intermetallic Zr8Au(100) surface [#139], 14.3 Å slab; GGA-PBEsol; DOS near E_F (about ±0.2 eV) 1.329 states/eV per atom
Sb3O4Cl [P2/c], neutral O vacancy (2-fold site), 32-atom cell, from the pure elements; HSE; formation energy 3.30 eV
rutile O2W(101) surface [#136], 4.7 Å slab; OFR2; DOS near E_F (about ±0.2 eV) 0.267 states/eV per atom
intermetallic IrCo6Ni5 [#65], point defect Pd_Co (next to 4 Co, 2 Ir and 6 Ni), 1 of 18 replaced; SCAN+rVV10; DOS near E_F (about ±0.4 eV) 0.817 states/eV per atom; spin polarization ratio near the Fermi energy -54.43 %; net spin magnetization integrated over the cell 44.98 Bohr magnetons; highest spin moment of any atom 2.018 Bohr magnetons
ScNbO4 [C2/m], (110) surface, 3.7 Å film; WC; IP 7.12 eV
V6NiP [P3]; r²SCAN+rVV10; DOS near E_F (about ±0.4 eV) 1.031 states/eV per atom
intermetallic Cu4ZnAl3 [#51], neutral point defect V_Cu (site 1 of 2), 32-atom cell, μ_i = μ_i(pure element); r²SCAN+D3(BJ)-ATM; formation energy 0.58 eV
Co [Fm-3m], (110) surface, 11.0 Å film; GGA-PBEsol; calculated band-gap energy 0.00 eV; vs lab value: bulk Co (A1, Fm-3m): band gap 0 eV (metallic, no gap)
ordered InP0.5Sb0.5(100) surface [#5], 10.9 Å slab; HSEsol (remark: doubtful: the k-mesh, or the interpolation on it, may be too coarse); calculated band-gap energy 1.29 eV
intermetallic V4Cr3(010) surface [#8], 7.2 Å slab; MS-PBEl; DOS near E_F (about ±0.2 eV) 1.143 states/eV per atom
Au2Ag8Zn, (001) film, about 12 Å thick (on the ordered crystal's own axes); rMS-RPBEl; workfunction 4.15 eV
ScHfN2 (scandium hafnium nitride) [#166]; HSE; DOS near E_F (about ±0.4 eV) 0.175 states/eV per atom
intermetallic Ba3Al4(100) surface [#71], 11.4 Å slab; GGA-PBEsol; DOS near E_F (about ±0.2 eV) 1.103 states/eV per atom
intermetallic Co2PtNi3 [#166]; GGA-PBEsol; incompressibility 242 GPa
CaPdPtGe2 [I-4m2], neutral Ca vacancy, 25-atom cell; r²SCAN; DOS near E_F (about ±0.4 eV) 0.479 states/eV per atom
SrN6 (strontium nitride) [#70], (010) facet, 8.6 Å slab; HSE; calculated direct gap E_g,dir 4.904 eV